DFT results

r2SCAN+rVV10 run on Sc₃SiB₅ (P6̄2m) finished: magnetic moment = 0.0 μB per atom
r2SCAN run on Co₃Mn₂Si₂ (Immm) finished: magnetic moment = 1.2 μB per atom
r2SCAN+U run on Cu₂YO₄ (C2/c) finished: magnetic moment = 0.0 μB per atom
r2SCAN+rVV10 run on AuAg₂K₂ (Immm) finished: magnetic moment = 0.0 μB per atom
r2SCAN run on GaHf (P4/mmm) finished: magnetic moment = 0.0 μB per atom
r2SCAN run on ScMgPdIn (F-43m) finished: magnetic moment = 0.0 μB per atom
r2SCAN+rVV10 run on Sr11Sb10 (Immm) finished: magnetic moment = 0.0 μB per atom
r2SCANh run on ScAu₂LuSe₂S₂ (Pmc2₁) finished: magnetic moment = 0.0 μB per atom
rev-vdW-DF2 run on SrZnOSe (Cmcm) finished: magnetic moment = 0.0 μB per atom
r2SCAN run on SrNb2V2O11 (Cc) finished: magnetic moment = 0.0 μB per atom
PBEsol run on In₂CoZr₃Sc₃ (P6̄2m) finished: magnetic moment = 0.0 μB per atom
r2SCAN+rVV10 run on CdSnSe3 (C2221) finished: magnetic moment = 0.0 μB per atom
r2SCAN run on ReB2-type RuB2 (P63/mmc) finished: magnetic moment = 0.0 μB per atom
HSE06 run on CdCuAgSiSe₄ (I4̄) finished: magnetic moment = 0.0 μB per atom
r2SCAN run on P₂O₅ (P4₁22) finished: magnetic moment = 0.0 μB per atom
r2SCAN run on Sn₁₆O₃₁ (Fmm2) finished: magnetic moment = 0.0 μB per atom
r2SCAN+rVV10 run on HfMo2O8 (R-3) finished: magnetic moment = 0.0 μB per atom
r2SCAN run on In₂PtSr₂As₃ (P6̄m2) finished: magnetic moment = 0.0 μB per atom
rev-vdW-DF2 run on PoTe₅ (Cmcm) finished: magnetic moment = 0.0 μB per atom
HSEsol run on Se₅S (C2) finished: magnetic moment = 0.0 μB per atom
r2SCAN+U run on W₃V₂O₁₄ (Pmmn) finished: magnetic moment = 0.0 μB per atom
r2SCAN run on Bi₂Co₂TaSc (I4̄2d) finished: magnetic moment = 0.0 μB per atom
r2SCAN run on YBaK₂Se₃I (P2₁/m) finished: magnetic moment = 0.0 μB per atom
HSE06 run on Nb₆TiTl₁₂Na₂O₂₄ (C2/m) finished: magnetic moment = 0.0 μB per atom